First-principles data

Formula & Space group & System & Theory & Remark & Result \\
\hline
Ca-Y compound CaY$_5$ & Cm & (20-1) surface & LDA & - & surface energy γ 1.05 J/m² \\
Ga2Se5 & C2/m & - & r2SCAN+rVV10 & - & formation energy per atom -0.46 eV atom⁻¹ \\
RbPrO2 & R-3m & - & r²SCAN & - & ρ 5.55 g/cm3; E$_{hull}$ (compound itself excluded from the hull) -105 meV/atom \\
CaCrO4·H2O & Pbca & - & PBE0 & - & formation energy per atom -1.81 eV atom⁻¹ \\
LaMgNi2Si2 & P-3m1 & (10-12) surface & RPBE & - & E$_{ads}$(N) from RPBE -0.84 eV \\
RbTb2Ag3Te5 & Cmcm & (011) surface & r2SCAN+rVV10 & - & surface energy γ 0.47 J/m² \\
barium iron uranium oxide (Ba$_2$FeUO$_6$) & Fm-3m & - & r2SCAN+U & - & magnetic moment per atom 0.60 μB per atom \\
ReTe$_8$Se$_7$O$_{32}$ & P1 & - & r²SCAN & - & ρ 4.97 g/cm3; E$_{hull}$ (compound itself excluded from the hull) 72 meV/atom; E$_{coh}$ 3.70 eV atom⁻¹ \\
La$_{17}$Sc$_6$SbO$_{36}$ & P1 & (001) surface & PBEsol & - & surface energy γ 0.87 J/m² \\
ZnGeO$_3$ ilmenite & - & - & HSE06 & - & magnetic moment per atom 0.00 μB per atom \\
copper vanadium telluride (Cu$_3$VTe$_4$) & P-43m & - & r2SCANh & - & volume 25.9 Å³ per atom \\
ordered Sn$_{0.5}$Ge$_{0.25}$Si$_{0.25}$ & I-42d & - & HSEsol & - & volume 27.2 Å³ per atom \\
Li$_2$BaMg(PO$_4$)$_2$ & P-3 & (0001) surface & r²SCAN & - & surface energy γ 0.71 J/m² \\
Ca-Au compound CaAu$_6$ & C2/c & - & r²SCAN & - & ρ 14.90 g/cm3; E$_{hull}$ (compound itself excluded from the hull) -10 meV/atom; E$_{coh}$ 3.62 eV atom⁻¹; DOS at E$_F$ 0.30 per eV per atom \\
Ti$_3$SiN$_2$ & P6$_3$/mmc & (20-21) surface & PBEsol & - & surface energy γ 1.93 J/m² \\
nickel indium telluride (Ni$_6$InTe$_2$) & I-4m2 & - & r²SCAN & - & magnetic moment per atom 0.00 μB per atom \\
calcium cadmium oxide (Ca$_5$CdO$_6$) & C2/m & (131) surface & r²SCAN & - & EA (semi-local DFT) 0.73 eV; semilocal IP 4.59 eV \\
strontium copper oxide (SrCu$_2$O$_2$) & I4$_1$/amd & - & the study of doping limits (r2SCAN, against HSE06's band edges) & - & n-type doping limit (E$_{CBM}$ − E$_F$) 1.65 eV \\
Mg$_2$GeO$_4$ & Fd-3m & Vac$_\text{O}$ (q = 0) defect & HSE06 & - & change in net spin moment caused by a single vacancy 0.00 μ_B \\
potassium copper vanadium selenide (KCu$_2$VSe$_4$) & Ama2 & - & r2SCANh & - & magnetic moment per atom 0.00 μB per atom \\
praseodymium iridium chloride (PrIrCl) & R-3m & - & r2SCAN+rVV10 & - & K$_0$ 48 GPa \\
Hg3Al2Se6 & C2 & - & DD-r2SCANH with spin-orbit coupling & - & difference between the lowest direct and fundamental band gaps (E$_{dir}$ − E$_g$) in DD-r2SCANH 0.00 eV \\
barium lanthanum oxide (BaLa$_2$O$_4$) & Fd-3m & - & r2SCAN+rVV10 & - & K$_0$ 95 GPa \\
Ag$_2$HgSnSe$_3$S & Cm & - & r2SCAN+rVV10 & - & ρ 6.27 g/cm3; E$_{hull}$ (compound itself excluded from the hull) 24 meV/atom; E$_{coh}$ 2.98 eV atom⁻¹ \\
lanthanum gold oxide (La$_3$AuO) & Pnma & - & r²SCAN & - & formation energy per atom -1.59 eV atom⁻¹ \\
lanthanum indium germanide (La$_2$InGe$_2$) & P4/mbm & - & r²SCAN & - & modulus of rigidity 36 GPa; Young's modulus 90 GPa \\
CdGa2SnN4 & I-42m & (102) surface & r²SCAN & - & VBM depth below vacuum 5.28 eV \\
NiFeO(PO4) & Pnma & - & a learned potential, on slabs that it relaxed and DFT didn't & - & mean surface energy γ of the equilibrium morphology (slabs relaxed by ML force field, not by DFT) 1.26 J/m²; fractional contribution of the dominant facet family to the Wulff surface area, using MLFF-relaxed rather than DFT-relaxed slabs 23 %; flatness of the Wulff construction from slabs optimized with a machine-learned interatomic potential and not with DFT 1.44; Wulff shape elongation (MLIP-relaxed slabs, no DFT relaxation) 1.04; sphericity of the equilibrium crystal shape from slabs relaxed with a machine-learning potential rather than DFT 0.90 \\
SmAgAs2 & Pnma & - & r²SCAN & - & modulus of rigidity 47 GPa; Young's modulus 120 GPa \\
Li$_2$GeN$_2$ & I-42d & (101) surface & r²SCAN & - & VBM depth below vacuum 3.36 eV \\
calcium palladium antimonide (Ca$_5$Pd$_2$Sb) & I4/mcm & (001) surface & RPBE & on the Sb side of (001), with the saddle 0.17 eV below the gas & DFT-RPBE H$_2$S dissociation barrier starting from the gas-phase molecule 0.00 eV \\
As2TeSe2 & C2/m & - & r²SCAN & - & magnetic moment per atom 0.00 μB per atom \\